formula, space group, case, functional, remark, result
uncovered (0001) face of ruthenium, -, "band of the Hf-Cl stretch of Cl bonded to Hf and Ru (2 modes per cell) at the reacting site after the step HfCl4 → HfCl3* + Cl*, computational cell 1.0 nm² in area", PBEsol, the product may have lower forms, bond length averaged over the stretching bonds 2.397 Å
TMA precursor adsorbed on bare TiN(100), -, "molecular adsorption, coverage 0.86 nm⁻²", r2SCAN+rVV10, "this method missed its lab check; counts from the monomer, though the vapour can be largely dimers", adsorbate binding energy Eb (more negative = stronger binding) -2.15 eV
gas-phase dissociation TiCl3(acac) → TiCl2(acac) + Cl, -, acac: acetylacetonato, PBE0-D3(BJ)//ωB97X-D3(BJ), not checked against measurements, BDE(0 K) 2.98 eV
Cu, "Fm3̄m, #225", under [100] uniaxial tensile stress, r2SCAN, past the first instability in r2SCAN, shortest interatomic distance d(Cu–Cu) at the highest stress for pairs that were neighbours before straining 2.37 Å; max. Cu-Cu interatomic distance at max. stress (zero-strain neighbor list) 2.97 Å
amorphous InGaZnO₄ generated with a cooling rate of 270 K/ps, -, "O atom (bonded to 1 In and 2 Ga at 1.80 to 2.16 Å), pristine structure from quench run 5", r2SCAN, such values missed their lab check; a learned potential made the glass, electric quadrupole coupling constant C_Q of the O-17 nucleus 4.62 MHz; electric-field-gradient (EFG) asymmetry η 0.81
amorphous SiO2 with 4.1 OH per nm², -, "reaction Ru(tmm)(CO)3 → Ru(tmm)(CO)2* + CO (Ru(tmm)(CO)3 = tricarbonyl(trimethylenemethane)ruthenium) at a full inhibitor layer of butyl(dimethylamino)dimethylsilane (bound by SiMe2(nBu)(NMe2) + H* → SiC6H15* + C2H7N; 2.1 per nm²), less one molecule per cell,, 1.45 nm² cell", ωB97M-V//r2SCAN+rVV10, not checked against measurements; one patch of a glass that a learned potential made; the slab has a lower form, "ΔE‡ relative to the separated reactants 1.06 eV; Ea from the adsorbed state 1.80 eV; inhibitor-induced shift in transition-state energy (inhibited minus uninhibited surface, each at its best site) 0.22 eV; reaction energy with the products still adsorbed, referenced to the separated reactants 0.56 eV; ΔE_rxn (separated reactants → separated products) 0.75 eV"
W replacing Ga near the interface of an amorphous HfO₂ layer on amorphous InGaZnO₄, -, 2.8 Å into the a-InGaZnO₄ from interface 1, HISS, one site in one model; the glass itself may hold the carrier; the same calculation in HSE06 missed its lab check, +3/+1 CTL referenced to the VBM of amorphous InGaZnO₄ 3.25 eV
amorphous In-Ga-Zn oxide (In:Ga:Zn = 4:2:3), -, "In atom (bonded to 5 O and 1 H; to 5 O without the defect; 2.05 Å from the defect) at an O vacancy holding one H (charge -1; as H on metal; the missing O was bonded to 3 In and 1 Zn; nearest metals In at 1.9 Å, In at 2.2 Å, In at 2.2 Å, In at 2.4 Å and Zn at 2.9 Å)", LAK on r2SCAN geometries, "such values missed their lab check, which had only other elements; a learned potential made the glass; it may ionize in a larger cell; metals trap two of the electrons, and in HSE06 such forms are almost never as stable as charge +1", ¹¹⁵In quadrupolar coupling constant C_Q 265 MHz
T-phase (P42/nmc) HfO₂ (100) film with 8 layers of metal ions and vacuum on both sides, -, "reference cell for hkl: 3.6 × 3.6 × 5.2 Å, O → NH substitutions per face: 1 per 37 Å²", r2SCAN+rVV10, "not checked against measurements; the film left that phase as it relaxed, and what it became depends on the search", "surface excess energy per unit area, averaged over the top and bottom surfaces and referenced to the crystal and free NH₃ and H₂O at 0 K 2.159 J/m2; energy with respect to the bulk monoclinic (P21/c) phase and isolated NH₃ and H₂O molecules at 0 K 747.1 meV per cation"
wurtzite-type GaN with magnesium substituted on 16.7% and niobium on 8.33% of the cation sites, -, "zero pressure, single Ga₃₆Mg₈Nb₄N₄₈ SQS realization, lowest switching path found with all atoms free to move independently, 48 f.u.", HSE06 on r2SCAN+rVV10 geometries, -, calculated E_gap (at the transition state) 2.40 eV
aqueous reaction HF + H7F2N3Si3 (SMILES F[Si]1(F)N[SiH2]N[SiH2]N1) → SiF3(NHSiH2NHSiH2NH2), -, "un-ionized molecules at 1 M in pure water, without explicit solvation", ωB97M-V/SMD//B3LYP-D4, checked against only a few measurements; the continuum hydrates HF too weakly, G(products) − G(reactants) at 25 °C -41.8 kJ mol⁻¹; electronic reaction energy ΔE -81.9 kJ mol⁻¹
Ga₂O₃ (amorphous), -, "Ga atom (bonded to 4 O; 3.48 Å from the defect) at interstitial H (charge -1; as H on metal; nearest metals Ga at 1.6 Å, Ga at 1.7 Å, Ga at 2.5 Å, Ga at 2.6 Å and Ga at 3.2 Å)", r2SCAN, "such values missed their lab check; a learned potential made the glass; usually not the lowest form at this charge; the sign means little, as η is near 1", ⁷¹Ga C_Q -9.9 MHz; electric-field-gradient (EFG) asymmetry η 0.90